Computed values

crystal; space group; theory; net magnetic moment [μB per atom]
Zr2Co3NiSi4; C222; DFT (PBEsol); 0.0